DFT results

Rh4Pt4Sb (I4/mmm) by r²SCAN → average net Bader charge per Rh atom 0.03 e, average net Bader charge per Pt atom -0.27 e, average net Bader charge per Sb atom 0.97 e
Ag$_{3}$Y$_{2}$ (#139) by r²SCAN → elastic constant C$_{11}$ 95.9 GPa, elastic constant C$_{12}$ 69.3 GPa, elastic constant C$_{13}$ 63.9 GPa, elastic constant C$_{33}$ 106 GPa, elastic constant C$_{44}$ 34.9 GPa, elastic constant C$_{66}$ 46.9 GPa